RbTe (No. 189), at 0.5 GPa by PBEsol (remark: doubtful: the gap is so narrow that the bands may be inverted) -> electron effective mass 0.20 mₑ
Sc2FeAl4Ga2 (No. 139), on the lattice of Sc2FeAl4Si2 by SevenNet-l3i5 (machine-learned potential) -> bulk elastic modulus 115 GPa